Computed values

Al4P3As (space group Amm2), +2% equibiaxial strain in (001); PET-MAD-S 1.6 (machine-learned potential); volume: 22 Å³ per atom
LiNbO3-type LiTaO3; MACE-MPA-0 (machine-learned potential); lowest optical phonon at the zone centre (negative if imaginary): 132.0 cm⁻¹
W7Mo (space group C2/m), -2.4% equibiaxial strain in (001); GFN1-xTB (tight binding); volume: 17 Å³ per atom
Pb2SSe (space group Amm2); rev-vdW-DF2; mean electron mass: 0.14 electron masses